Simulation summary

Within DFT-LDA, AuSbSr2 in Fm-3m is found to have a volume of 28.0 Å³/atom.
Within r²SCAN, Al2GaPSb2 in P3m1 (under biaxial strain of +3.6% in the (0001) plane) is found to have a volume of 27.8 Å³/atom.
Within HSE, AcLuTe3 in Cmcm is found to have a volume of 34.4 Å³/atom.
BeCa3O4 in I-42m was studied in HSE06+BSE, where its binding energy of the lowest direct exciton equals 0.624 eV and its refractive index at 589 nm with excitons equals 1.919.